First-principles data

r2SCAN run on amorphous In-Ga-Zn oxide (In:Ga:Zn = 1:4:1), Zn atom (neighbours O at 1.92, 2.00, 2.05 and 2.07 Å; nearest metal Ga at 2.95 Å; 2.9 Å from the defect) at interstitial H (charge +1; as a hydroxyl; nearest metals Zn at 2.5 Å, Ga at 2.6 Å, In at 2.6 Å, Ga at 2.8 Å and Ga at 2.8 Å) (remark: such values missed their lab check; a learned potential made the glass; includes a lasting rearrangement of the glass; the sign means little, as η is near 1) finished: ⁶⁷Zn C_Q = -24.1 MHz, η_Q = 0.90
r2SCAN run on gallium zinc oxide (amorphous, 1 Ga per 5 Zn), Zn atom (bonded to 4 O; to 5 O without the defect; 2.35 Å from the defect) at an O vacancy (charge 0; the missing O was bonded to 4 Zn; nearest metals Zn at 1.6 Å, Zn at 1.7 Å, Zn at 1.9 Å, Zn at 2.4 Å and Zn at 3.1 Å) (remark: such values missed their lab check; a learned potential made the glass) finished: ⁶⁷Zn C_Q = 18.5 MHz, η_Q = 0.13
r2SCAN run on gallium zinc oxide (amorphous, 2 Ga per 1 Zn), Zn atom (bonded to 4 O; 3.40 Å from the defect) at an O vacancy holding two H (charge +2; as one H on metal and a hydroxyl; the missing O was bonded to 2 Ga and 1 Zn; nearest metals Ga at 1.7 Å, Zn at 2.0 Å, Ga at 2.5 Å, Zn at 2.9 Å and Ga at 3.1 Å) (remark: such values missed their lab check; a learned potential made the glass; includes a lasting rearrangement of the glass) finished: ⁶⁷Zn C_Q = -21.3 MHz, η_Q = 0.46
HSE06 on r2SCAN geometries run on gallium zinc oxide (amorphous, 1 Ga per 2 Zn), Zn atom (bonded to 4 O; 3.78 Å from the defect) at an O vacancy holding one H (charge +1; as H on metal; the missing O was bonded to 1 Ga and 3 Zn; nearest metals Ga at 1.8 Å, Zn at 2.0 Å, Zn at 2.3 Å, Zn at 3.1 Å and Ga at 3.4 Å) (remark: such values missed their lab check; a learned potential made the glass; includes a lasting rearrangement of the glass) finished: ⁶⁷Zn C_Q = -15.1 MHz
HSE06 on r2SCAN geometries run on a-InGaZnO4 model prepared by cooling at 270 K/ps, Zn atom (bonded to 5 O; to 4 O without the defect; 3.53 Å from the defect) at an O vacancy (charge +2; the missing O was bonded to 1 In, 1 Ga and 1 Zn; nearest metals Zn at 1.9 Å, In at 2.2 Å, Zn at 2.5 Å, Ga at 3.1 Å and Zn at 3.4 Å) (remark: such values missed their lab check; a learned potential made the glass; includes a lasting rearrangement of the glass) finished: ⁶⁷Zn C_Q = -23.8 MHz
r2SCAN run on amorphous indium gallium zinc oxide with an atomic ratio of In:Ga:Zn = 1:3:6, Zn atom (bonded to 4 O; 3.07 Å from the defect) at an O vacancy holding one H (charge -1; as H on metal; the missing O was bonded to 4 Zn; nearest metals Zn at 1.6 Å, Zn at 1.8 Å, Zn at 1.8 Å, Zn at 2.3 Å and Zn at 3.1 Å) (remark: such values missed their lab check; a learned potential made the glass; metals trap two of the electrons, and in HSE06 such forms are almost never as stable as charge +1) finished: ⁶⁷Zn C_Q = 18.0 MHz, η_Q = 0.30
r2SCAN run on indium zinc oxide (amorphous, 1 In per 3 Zn), Zn atom (bonded to 4 O; 3.06 Å from the defect) at interstitial H (charge -1; as H on metal; nearest metals Zn at 1.6 Å, Zn at 1.7 Å, Zn at 2.8 Å, Zn at 3.1 Å and Zn at 3.2 Å) (remark: such values missed their lab check; a learned potential made the glass; usually not the lowest form at this charge; includes a lasting rearrangement of the glass) finished: ⁶⁷Zn C_Q = 24.5 MHz, η_Q = 0.49
r2SCAN run on gallium zinc oxide (amorphous, 1 Ga per 1 Zn), Zn atom (neighbours O at 1.95, 2.00 and 2.00 Å; H at 1.73 Å; nearest metal Ga at 2.93 Å; 1.73 Å from the defect) at an O vacancy holding one H (charge +1; as H on metal; the missing O was bonded to 1 Ga and 3 Zn; nearest metals Zn at 1.7 Å, Zn at 2.0 Å, Ga at 2.1 Å, Zn at 2.9 Å and Ga at 3.4 Å) (remark: such values missed their lab check; a learned potential made the glass) finished: ⁶⁷Zn C_Q = 24.6 MHz, η_Q = 0.45
LAK on r2SCAN geometries run on amorphous indium gallium zinc oxide with an atomic ratio of In:Ga:Zn = 1:1:2, Zn atom (bonded to 5 O; 3.68 Å from the defect) at an O vacancy holding one H (charge +1; as H on metal; the missing O was bonded to 2 Ga and 1 Zn; nearest metals Ga at 1.8 Å, Zn at 2.2 Å, Ga at 2.9 Å, Zn at 3.1 Å and Zn at 3.2 Å) (remark: such values missed their lab check; a learned potential made the glass; includes a lasting rearrangement of the glass) finished: ⁶⁷Zn C_Q = 26.5 MHz
r2SCAN run on indium zinc oxide (amorphous, 1 In per 5 Zn), Zn atom (bonded to 4 O; 3.54 Å from the defect) at interstitial H (charge -1; as H on metal; nearest metals Zn at 1.6 Å, Zn at 1.7 Å, Zn at 2.9 Å, Zn at 3.2 Å and Zn at 3.2 Å) (remark: such values missed their lab check; a learned potential made the glass; usually not the lowest form at this charge; includes a lasting rearrangement of the glass; the sign means little, as η is near 1) finished: ⁶⁷Zn C_Q = -11.8 MHz, η_Q = 0.94
r2SCAN run on amorphous In-Ga-Zn oxide (In:Ga:Zn = 2:1:3), Zn atom (bonded to 4 O; 3.84 Å from the defect) at an O vacancy holding one H (charge -1; as H on metal; the missing O was bonded to 2 In and 2 Zn; nearest metals Zn at 1.7 Å, In at 1.8 Å, Zn at 2.0 Å, In at 2.4 Å and In at 3.5 Å) (remark: such values missed their lab check; a learned potential made the glass; it may ionize in a larger cell; metals trap two of the electrons, and in HSE06 such forms are almost never as stable as charge +1) finished: ⁶⁷Zn C_Q = 15.8 MHz, η_Q = 0.73
HSE06 on r2SCAN geometries run on amorphous In-Ga-Zn oxide (In:Ga:Zn = 1:1:4), Zn atom (bonded to 5 O; to 4 O without the defect; 2.66 Å from the defect) at interstitial H (charge -1; as a hydroxyl; nearest metals Zn at 2.3 Å, Zn at 2.7 Å, Zn at 2.7 Å, Ga at 2.8 Å and In at 2.8 Å) (remark: such values missed their lab check; a learned potential made the glass; metals trap two of the electrons, and in HSE06 such forms are almost never as stable as charge +1; includes a lasting rearrangement of the glass; the sign means little, as η is near 1) finished: ⁶⁷Zn C_Q = -9.9 MHz
r2SCAN run on amorphous In-Zn oxide (In:Zn = 1:1), Zn atom (bonded to 4 O; 3.28 Å from the defect) at an O vacancy holding two H (charge +2; as one H on metal and a hydroxyl; the missing O was bonded to 3 In; nearest metals In at 1.9 Å, In at 2.3 Å, In at 2.7 Å, Zn at 3.3 Å and Zn at 3.4 Å) (remark: such values missed their lab check; a learned potential made the glass; includes a lasting rearrangement of the glass) finished: ⁶⁷Zn C_Q = 31.8 MHz, η_Q = 0.75
HSE06 on r2SCAN geometries run on gallium zinc oxide (amorphous, 5 Ga per 1 Zn), Zn atom (bonded to 5 O; 3.13 Å from the defect) at interstitial H (charge +1; as a hydroxyl; nearest metals Ga at 2.4 Å, Ga at 2.4 Å, Ga at 2.6 Å, Zn at 2.7 Å and Zn at 3.1 Å) (remark: such values missed their lab check; a learned potential made the glass) finished: ⁶⁷Zn C_Q = -27.5 MHz
r2SCAN run on amorphous indium gallium zinc oxide with an atomic ratio of In:Ga:Zn = 5:1:6, Zn atom (bonded to 4 O; 3.32 Å from the defect) (the higher in coupling of 2 such) at an O vacancy holding one H (charge -1; as H on metal; the missing O was bonded to 2 In and 1 Ga; nearest metals Ga at 1.6 Å, In at 1.7 Å, In at 2.4 Å, Zn at 3.3 Å and Zn at 3.7 Å) (remark: such values missed their lab check; a learned potential made the glass; it may ionize in a larger cell; metals trap two of the electrons, and in HSE06 such forms are almost never as stable as charge +1) finished: ⁶⁷Zn C_Q = 29.4 MHz, η_Q = 0.24
LAK on r2SCAN geometries run on indium zinc oxide (amorphous, 2 In per 1 Zn), Zn atom (bonded to 4 O; 2.77 Å from the defect) at interstitial H (charge -1; as a hydroxyl; nearest metals Zn at 2.4 Å, In at 2.6 Å, In at 2.7 Å, Zn at 2.8 Å and In at 2.9 Å) (remark: such values missed their lab check; a learned potential made the glass; it may ionize in a larger cell; metals trap two of the electrons, and in HSE06 such forms are almost never as stable as charge +1; includes a lasting rearrangement of the glass) finished: ⁶⁷Zn C_Q = 23.1 MHz
r2SCAN run on indium zinc oxide (amorphous, 1 In per 2 Zn), Zn atom (bonded to 4 O; 3.21 Å from the defect) at interstitial H (charge -1; as H on metal; nearest metals Zn at 1.6 Å, Zn at 1.7 Å, Zn at 3.2 Å, Zn at 3.2 Å and Zn at 3.2 Å) (remark: such values missed their lab check; a learned potential made the glass; usually not the lowest form at this charge) finished: ⁶⁷Zn C_Q = 17.8 MHz, η_Q = 0.18